DFT (r2SCAN) run on monoclinic HfO2, silicon–tin defect pair (SiHf–SnHf), C1 geometry, q = 0 finished: mean distance from Si to 4 O neighbours (for the defect's Si) = 1.670 Å, net spin moment = 0 μB
PBEsol at r2SCAN's lattice run on Ga1 In1 O4 Zn1 [P2/m], substitutional silicon impurity at the gallium site (SiGa), Ga/Zn row ordering, q = +1, point group Cs finished: mean distance from Si to 4 O neighbours (for the defect's Si) = 1.682 Å
HSE06 at r2SCAN's lattice run on cubic Y2O3 [Ia-3], Si on Y's site, charge +1, C2 symmetry finished: mean distance from Si to 4 O neighbours (for the defect's Si) = 1.686 Å